First-principles data

Compound  Case  Method  Remark  Mixing energy relative to isostructural SiSSe and SnSSe sheets [meV per atom]
SnSi3S4Se4  sheet  LDA  doubtful: the cell and its end members may not have kept one structure  39.71